Computed values

With PBE0, we obtain for InGaPSb (space group Pmc21) a calculated energy gap of 1.52 eV.